DFT results

- Cs2HgGeCl6 in Amm2: PET-OMAD-S (machine-learned potential) (remark: without LO-TO splitting) highest zone-center phonon frequency 219 cm⁻¹
- H4MgZnO4 in C2/m: PBE+D3(BJ) mean electron effective mass 0.38 electron masses